DFT-r2SCAN gives NiAs-type scandium monotelluride (NiAs-type before relaxation) a calculated VBM–CBM gap of 0.00 eV. DFT-PBE predicts that tetragonal TaSbO5 (space group I4mm, no. 107) (4.5 GPa) has a lattice constant a of 5.299 Å, a cell parameter along the c axis of 9.035 Å, a density ρ of 5.010 g/cc, an average nearest-neighbor distance of 1.887 Å, a shortest Ta–neighbor distance in the first coordination shell of 1.844 Å and a longest Ta–neighbour distance in the first coordination sphere of 1.921 Å. DFT-PBEsol gives rhombohedral Na2Cl3 (space group R-3c, no. 167) a density of electronic states g(E) within roughly 0.2 eV on either side of the Fermi level of 1.048 states/eV per atom. LAK gives rhombohedral ordered Sc0.75In0.25N (space group R-3m, no. 166) ((0001) in-plane biaxial strain of -2%) a m_h* (harmonic average over directions) of 0.421 m₀. DFT (LDA) predicts that orthorhombic ordered Ge0.75Si0.25 (space group Pmn21, no. 31) (+0.75% axial strain in the [001] direction) has a calculated direct band gap of 0.152 eV. DFT (LDA) predicts that monoclinic ordered Ge0.5Si0.5O2 (space group C2, no. 5) (+1.6% equibiaxial strain in (001), other strain components zero) (remark: doubtful) has a m_h* (harmonic average over directions) of 3.247 m₀. SevenNet-l3i5 (machine-learned potential) predicts that trigonal AlBNAs (space group P3m1, no. 156) (remark: doubtful: it includes the strain energy of another functional's geometry) has a ΔH_f of -0.08 eV per atom. optB88-vdW gives monoclinic Zn3Al5 (space group P2/m, no. 10) (lattice parameters set to Cd3Al5 values) (remark: doubtful) a density of electronic states g(E) within roughly 0.2 eV on either side of the Fermi level of 0.398 states/eV per atom.